Simulation summary

Q: What does DFT-r2SCAN give for hexagonal ordered Ge₀.₂₅Si₀.₇₅ in P-6m2 (-1% biaxial strain in the (0001) plane)?
A: The (0001) out-of-plane strain is 0.297 %.

Q: What does r2SCAN+D3(BJ) give for 1T-HfS2 in P-3m1 (+1.5% biaxial strain in the (0001) plane)?
A: The (0001) out-of-plane strain is -0.655 %.

Q: What does DFT-r2SCAN give for rhombohedral ordered PbSe₀.₅Te₀.₅ in R-3m (-3% biaxial strain in the (0001) plane)?
A: The (0001) out-of-plane strain is 3.123 %.

Task: estimate the DFT-r2SCAN result for SrMg2N2 in P-3m1 (-1% biaxial strain in the (0001) plane).
Answer: (0001) out-of-plane strain 0.533 %